First-principles data

V5GeSi2 (I4/mcm) by r2SCAN -> ΔE$_{f}$ -0.53 eV/atom
D03 Ta$_{3}$W by r2SCAN -> ΔE$_{f}$ -0.04 eV/atom
Bi$_{14}$CrO$_{24}$ (P1) by r2SCAN -> ΔE$_{f}$ -1.37 eV/atom
terbium iron garnet (Tb$_{3}$Fe$_{5}$O$_{12}$) by r2SCAN+U -> ΔE$_{f}$ -2.60 eV/atom